With DFT (r2SCAN), we obtain for wurtzite-structure Al0.83Sc0.17N with 8.33% of its cation sites occupied by Y (stress-free, one quasi-random Al36Sc8Y4N48 cell, single domain) (remark: not checked against measurements) a piezoelectric stress coefficient e33 of 2.09 C m⁻², a piezoelectric stress coefficient e31 of -0.70 C m⁻², a piezoelectric stress coefficient e15 of -0.30 C m⁻² and an e31,f of -1.73 C m⁻².

Calculations on a free-standing (111) slab, 1.18 nm thick, of cubic ScAl3 (Pm-3m, no. 221) (5 atomic layers, with 3.5 F atoms/nm² adsorbed in an ordered layer on the top face) with PBEsol on rescaled r2SCAN geometries (remark: this method missed its lab check on elements' work functions) yield an average work function of the top and bottom surfaces of 4.32 eV.